Simulation summary

Formula & Space group & System & Functional & Remark & Result \\
\hline
Si4C3Ge & No. 25 & +2% biaxial strain in the (001) plane & rev-vdW-DF2 & doubtful & strain energy E_s 9.012 meV atom⁻¹ \\
MgZrN2 & No. 141 & -3% biaxial strain in the (001) plane & AM05 & - & strain energy E_s 31.77 meV atom⁻¹; direction-averaged in-plane stress σ_ip (positive for tension) -15.65 GPa \\
Mg2CdZn2O5 & No. 166 & +1.5% uniaxial strain along [1-100] & PET-MAD-S 1.6 (machine-learned potential) & - & strain energy E_s 1.532 meV atom⁻¹; tension-positive uniaxial stress 3.141 GPa \\
Tl2BaSn2Te4 & C2/m & +3% uniaxial strain along [010], other dimensions held & r2SCAN meta-GGA & - & strain energy E_s 4.738 meV atom⁻¹; tension-positive uniaxial stress 1.316 GPa \\
arsenopyrite-type iridium pernitride & - & -0.75% uniaxial strain along [100] & r2SCAN meta-GGA & - & strain energy E_s 1.203 meV atom⁻¹; tension-positive uniaxial stress -5.652 GPa \\
KHg2InSe4 & No. 23 & +3% shear strain between [100] and [010] & r2SCAN meta-GGA & - & strain energy E_s 1.209 meV atom⁻¹; shear component of the stress tensor 0.411 GPa \\
CdHg4SeTe4 & No. 160 & +4.5% biaxial strain in the (11-20) plane & r2SCAN meta-GGA & - & strain energy E_s 27.55 meV atom⁻¹; direction-averaged in-plane stress σ_ip (positive for tension) 2.806 GPa \\
LaAuO2 & R-3m & +1.5% biaxial strain in the (0001) plane, other dimensions held & GGA-PBEsol & - & strain energy E_s 5.263 meV atom⁻¹; direction-averaged in-plane stress σ_ip (positive for tension) 3.137 GPa \\
Hg2Cd3S4Se & No. 160 & +3% biaxial strain in the (0001) plane & DFT-LDA & - & strain energy E_s 13.35 meV atom⁻¹; direction-averaged in-plane stress σ_ip (positive for tension) 2.790 GPa \\
kesterite copper zinc germanium sulfide & - & +1.5% biaxial strain in the (110) plane & MACE-MPA-0+D3(BJ) (machine-learned potential) & - & strain energy E_s 3.658 meV atom⁻¹; direction-averaged in-plane stress σ_ip (positive for tension) 2.109 GPa \\
GaAl3BAs5 & No. 160 & +0.75% biaxial strain in the (0001) plane & GGA-PBEsol & - & strain energy E_s 1.174 meV atom⁻¹; direction-averaged in-plane stress σ_ip (positive for tension) 1.183 GPa \\
InN & F-43m & +2.4% biaxial strain in the (001) plane & vdW-DF3-opt1 & - & strain energy E_s 6.437 meV atom⁻¹; direction-averaged in-plane stress σ_ip (positive for tension) 2.808 GPa \\
In6As5N & P31m & -0.5% biaxial strain in the (10-10) plane & r2SCAN meta-GGA & - & strain energy E_s 0.434 meV atom⁻¹; direction-averaged in-plane stress σ_ip (positive for tension) -0.572 GPa \\
Sn3Si5GeC3 & Cm & +1.5% biaxial strain in the (001) plane & vdW-DF2 & - & strain energy E_s 5.075 meV atom⁻¹; direction-averaged in-plane stress σ_ip (positive for tension) 2.728 GPa \\
AcHgO6I & No. 149 & +3% biaxial strain in the (10-10) plane, other dimensions held & r2SCAN+rVV10 & - & strain energy E_s 19.08 meV atom⁻¹; direction-averaged in-plane stress σ_ip (positive for tension) 6.138 GPa \\
alpha-germanium selenide & - & -1.5% biaxial strain in the (001) plane & r2SCAN+rVV10 & - & strain energy E_s 1.884 meV atom⁻¹; direction-averaged in-plane stress σ_ip (positive for tension) -0.855 GPa \\
BaAuO2 & P63/mmc & +1.12% shear strain between [0001] and [11-20] & MACE-MPA-0 (machine-learned potential) & - & strain energy E_s 0.070 meV atom⁻¹; shear component of the stress tensor 0.081 GPa \\
GaAl2N3 & No. 119 & +0.8% uniaxial strain along [100] & r2SCAN meta-GGA & - & strain energy E_s 0.653 meV atom⁻¹; tension-positive uniaxial stress 2.563 GPa \\
tin monoxide (SnO) & No. 31 & +2% biaxial strain in the (001) plane & rVV10 & - & strain energy E_s 2.566 meV atom⁻¹; direction-averaged in-plane stress σ_ip (positive for tension) 1.012 GPa \\
Li3ClI2 & No. 44 & -0.75% biaxial strain in the (001) plane & WC & - & strain energy E_s 0.128 meV atom⁻¹; direction-averaged in-plane stress σ_ip (positive for tension) -0.101 GPa \\
smithsonite (zinc carbonate) & No. 167 & -3% biaxial strain in the (11-20) plane & r2SCAN meta-GGA & - & strain energy E_s 12.78 meV atom⁻¹; direction-averaged in-plane stress σ_ip (positive for tension) -7.655 GPa \\
t-zirconia & - & +2% biaxial strain in the (100) plane, other dimensions held & r2SCAN meta-GGA & - & strain energy E_s 9.856 meV atom⁻¹; direction-averaged in-plane stress σ_ip (positive for tension) 6.981 GPa \\
zinc-blende aluminum phosphide & No. 216 & +3% biaxial strain in the (111) plane & GGA-PBEsol & - & strain energy E_s 20.47 meV atom⁻¹; direction-averaged in-plane stress σ_ip (positive for tension) 5.139 GPa \\
Mg3Zn3S2Te3Se & Cm & +2% uniaxial strain along [010] & GAM & - & strain energy E_s 1.736 meV atom⁻¹; tension-positive uniaxial stress 1.034 GPa \\